We ran PBE0-D3(BJ)//ωB97X-D3(BJ) on the gas-phase ligand exchange Ir(hfac)(CO)2 + Si2H6 → IrH(CO)2 + CF3C(O)CHC(CF3)OSiH2SiH3 (hfac: hexafluoroacetylacetonate) (remark: not checked against measurements) and found that its heat of reaction ΔH at 298 K is 149.5 kJ mol⁻¹.
We ran CCSD(T)//ωB97X-D3(BJ) on the gas-phase conversion of TiH2Cl2 to TiH3Cl via protonolysis by H2 with release of HCl (remark: the same calculation in ωB97M-V missed its lab check on transition metals' reaction enthalpies) and found that its heat of reaction ΔH at 298 K is 203.2 kJ mol⁻¹.
We ran ωB97M-V//ωB97X-D3(BJ) on the vapor-phase ligand metathesis of TiF4 with In(CH3)3 giving Ti(CH3)F3 and In(CH3)2F (remark: not checked against measurements) and found that its heat of reaction ΔH at 298 K is 65.6 kJ mol⁻¹, its ΔrG(100 °C, 1 bar) is 61.6 kJ mol⁻¹, its ΔrG(200 °C, 1 bar) is 60.2 kJ mol⁻¹, its ΔrG(300 °C, 1 bar) is 58.7 kJ mol⁻¹ and its ΔrG(400 °C, 1 bar) is 57.2 kJ mol⁻¹.
When the vapor-phase ligand metathesis of MoOF4 with TiCl4 giving MoOClF3 and TiCl3F is calculated with PW6B95-D3(BJ)//ωB97X-D3(BJ) (remark: not checked against measurements), the heat of reaction ΔH at 298 K is -6.0 kJ mol⁻¹.
We ran PW6B95-D3(BJ)//ωB97X-D3(BJ) on the gas-phase conversion of Hf(CH3O)4 to Hf(CH3O)3(CH3S) via protonolysis by CH3SH with release of CH3OH (remark: the same calculation in ωB97M-V missed its lab check on transition metals' reaction enthalpies) and found that its heat of reaction ΔH at 298 K is 45.2 kJ mol⁻¹.
When the protonolysis channel of the gas-phase Ti(CH3)Cl3 + CH3CH(CH3)OH reaction leading to Ti(CH3CH(CH3)O)(CH3)Cl2 + HCl is calculated with PW6B95-D3(BJ)//ωB97X-D3(BJ) (remark: the same calculation in ωB97M-V missed its lab check on transition metals' reaction enthalpies), the heat of reaction ΔH at 298 K is -11.3 kJ mol⁻¹.
When the protonolysis channel of the gas-phase ScCl3 + CH3C(O)OH reaction leading to Sc(CH3C(O)O)Cl2 + HCl is calculated with PBE0-D3(BJ)//ωB97X-D3(BJ) (remark: the same calculation in ωB97M-V missed its lab check on transition metals' reaction enthalpies), the heat of reaction ΔH at 298 K is -65.3 kJ mol⁻¹.
We ran PBE0-D3(BJ)//ωB97X-D3(BJ) on the gas-phase protolysis NbCp(CO)4 + HCl → NbCl(CO)4 + CpH (remark: the same calculation in ωB97M-V missed its lab check on transition metals' reaction enthalpies) and found that its heat of reaction ΔH at 298 K is 102.1 kJ mol⁻¹.
We ran PW6B95-D3(BJ)//ωB97X-D3(BJ) on the gas-phase abstraction Ru(acac)3 + H → Ru(CH3C(O)CHC(CH2)O)(acac)2 + H2 (acac: acetylacetonate) (remark: the same calculation in ωB97M-V missed its lab check on transition metals' reaction enthalpies) and found that its heat of reaction ΔH at 298 K is -51.9 kJ mol⁻¹.
When the gas-phase protolysis TaH3I2 + H2 → TaH4I + HI is calculated with PW6B95-D3(BJ)//ωB97X-D3(BJ) (remark: the same calculation in ωB97M-V missed its lab check on transition metals' reaction enthalpies), the heat of reaction ΔH at 298 K is 184.4 kJ mol⁻¹.
We ran ωB97M-V//ωB97X-D3(BJ) on the gas-phase ligand exchange Pt(CH3)3Cp + Zn(C2H5)2 → Pt(C2H5)(CH3)2Cp + Zn(C2H5)(CH3) (remark: not checked against measurements) and found that its heat of reaction ΔH at 298 K is -22.8 kJ mol⁻¹, its ΔrG(100 °C, 1 bar) is -18.4 kJ mol⁻¹, its ΔrG(200 °C, 1 bar) is -17.8 kJ mol⁻¹, its ΔrG(300 °C, 1 bar) is -17.3 kJ mol⁻¹ and its ΔrG(400 °C, 1 bar) is -16.8 kJ mol⁻¹.
When the isolated-molecule (gas-phase) reaction Zr(N(CH3)2)4 + HCl → Zr(N(CH3)2)3Cl + HN(CH3)2 is calculated with PBE0-D3(BJ)//ωB97X-D3(BJ) (remark: the same calculation in ωB97M-V missed its lab check on transition metals' reaction enthalpies), the heat of reaction ΔH at 298 K is -120.4 kJ mol⁻¹.
When the gas-phase conversion of HfF3I to HfF2I2 via protonolysis by HI with release of HF is calculated with PBE0-D3(BJ)//ωB97X-D3(BJ) (remark: the same calculation in ωB97M-V missed its lab check on transition metals' reaction enthalpies), the heat of reaction ΔH at 298 K is 32.3 kJ mol⁻¹.
We ran PBE0-D3(BJ)//ωB97X-D3(BJ) on the gas-phase conversion of Ta(CH3O)Cl4 to Ta(CH3O)2Cl3 via protonolysis by CH3OH with release of HCl (remark: the same calculation in ωB97M-V missed its lab check on transition metals' reaction enthalpies) and found that its heat of reaction ΔH at 298 K is -22.2 kJ mol⁻¹.
We ran PW6B95-D3(BJ)//ωB97X-D3(BJ) on the gas-phase ligand exchange Ti(N(CH3)2)3Cp + Zn(C2H5)2 → Ti(N(CH3)2)2(C2H5)Cp + Zn(N(CH3)2)(C2H5) (remark: not checked against measurements) and found that its heat of reaction ΔH at 298 K is 56.1 kJ mol⁻¹.
We ran CCSD(T)//ωB97X-D3(BJ) on the gas-phase conversion of Al(CH3)ClI to AlClI2 via protonolysis by HI with release of CH4 and found that its heat of reaction ΔH at 298 K is -132.2 kJ mol⁻¹.